DFT-r2SCAN run on CoRhSn4 [C2/c] finished: cell volume per atom = 21.2 Å³ per atom
DFT-r2SCAN run on TiNb3 [P4/mmm] finished: cell volume per atom = 17.8 Å³ per atom